Computed values

[RPBE//r2SCAN+rVV10] Si(100)-(2×1), with one F on each dimer atom, etch step (*Si)2(*SiF)SiF + HF(g) → (*Si)(*SiF)SiF2 + *SiH (HF breaking the Si-Si back bond; doped with As; As in place of a subsurface Si, two bonds from the site), 1.18 nm² cell (remark: not checked against measurements; a state is metallic, and so sensitive to the k-mesh): adsorption energy before reaction (negative if bound) = -0.02 eV